First-principles data

1. ordered Ge1.5Si1.5N4 (space group Cc), Ga_Ge defect (site 1 of 3), 1 in 6: SCAN calculated widest gap near the Fermi level 3.301 eV, calculated gap between filled and empty levels 0.000 eV